| crystal | case | method | remark | result |
|---|---|---|---|---|
| Si monovacancy near the SiO2/Si(001) interface (model 3) | d = 2.1 Å into Si from interface 1, 4 bonded Si neighbours | HISS | one site in one model; the defect moves or rebonds away from this site; includes a wider rearrangement of the stack; its rebonding leaves an atom further out short of a bond; the same calculation in HSE06 missed its lab check | E(+1/0) − E_V, with E_V of Si 0.77 eV; E(0/-1) − E_V, with E_V of Si 0.89 eV |
| an O vacancy near the interface of Si4O5N2 on Si(001) | 4.7 Å into the amorphous Si4O5N2 from interface 1 | TASK | one site in one model; one charge is only metastable; the defect moves or rebonds away from this site; its rebonding leaves an atom further out short of a bond; the same calculation in HSE06 missed its lab check | E(+2/+1) − E_V, with E_V of Si -0.78 eV |